crystal  space group  case  method  remark  average volume per atom [Å³ per atom]
LaS3Sc  No. 62  -2.25% biaxial strain parallel to (010)  PBEsol  -  21
MgReSbBi  I4/mmm  at 3 GPa  PET-OMAD-S (machine-learned potential)  -  21
Cd2MgO6Zn3  No. 21  -  PBE  -  14
P2Pd  No. 15  +1.5% biaxial strain parallel to (001)  PET-OMat-S (machine-learned potential)  -  17
Mg3Se4Zn  No. 65  -  r2SCAN+rVV10  -  20
Sn3Ge2C  P3m1  -1.2% biaxial strain in the (0001) plane  optB88-vdW  -  24
Ge5Si3  No. 156  -  SevenNet-l3i5 (machine-learned potential)  -  22
GaInPSb  No. 156  -  PBE  -  28
As3In4N  No. 215  -  GFN1-xTB (tight binding)  -  25
Cd2Br3I  P-6m2  -  LDA  -  34
Al5Tl2  No. 12  -  LDA  -  20
N4Ti7Zr  No. 38  -1% axial strain in the [001] direction  r2SCAN  -  13
C2MgP2Sn  No. 25  -  PET-OMAD-S (machine-learned potential)  doubtful: it relaxed to a cell whose proportions differ from the given one's by over 8%  19
ZrTi5  P-6m2  -  PBEsol  -  18
Ti8N5  P-4m2  +0.75% biaxial strain in the (100) plane  PBEsol  -  11
CSiSnTa  No. 156  at p = 15 GPa  WC  -  15
ZrVSi2  Pmmm  -  PET-OMat-S (machine-learned potential)  -  16
RuCoNi2  Cc  +1.2% uniaxial strain along [100]  PBE  -  12
CdO2Zn  No. 156  -0.5% biaxial strain parallel to (0001)  PBE+D3(BJ)  -  14
Li2NbO6Ta  No. 146  +1.6% axial strain in the [1-100] direction  PBEsol  -  11
AlCd3  No. 139  at p = 8 GPa  PET-MAD-S 1.6 (machine-learned potential)  -  18
NbWMo3  Fmm2  -  MACE-MPA-0 (machine-learned potential)  -  16
O8Ti3Zr  No. 10  -  GFN1-xTB (tight binding)  -  10
CoCuNi  No. 44  -1.5% biaxial strain parallel to (100)  EAM (force field)  -  11